First-principles data

We ran LAK on cubic Ti2C (r2SCAN-optimized geometry) and found that its product ρλ of resistivity and mean free path (constant mean free path) is 25.6 ×10⁻¹⁶ Ω m². We ran r²SCAN+rVV10 on the band of the antisymmetric C-H stretch of CH2 bonded to C and N (the lower in wavenumber of 2 such; one mode per cell) at the reacting site after the step O-H* + Hf(NEtMe)4 → O-Hf(NEtMe)3* + HNEtMe on OH-terminated α-cristobalite SiO2(101) with 4.9 single Si-OH groups per nm² (slab model with a cell area of 1.6 nm²) (remark: the product may have lower forms) and found that its mean length of the stretching bonds is 1.103 Å and its Cartesian force constant between the bond's two atoms (along the bond) is 26.8 eV/Å².